First-principles data

An O atom (bonded to 1 In, 1 Ga and 2 Zn; 2.49 Å from the defect) at interstitial H (charge +1; as a hydroxyl; nearest metals Ga at 2.4 Å, Zn at 2.4 Å, Zn at 2.6 Å, Zn at 2.9 Å and Zn at 3.2 Å) in amorphous InGaZnO₄ quenched at 270 K/ps was studied in r2SCAN (remark: such values missed their lab check; a learned potential made the glass), where its C_Q (e²qQ/h) of ¹⁷O equals 2.54 MHz and its EFG asymmetry parameter η equals 0.42.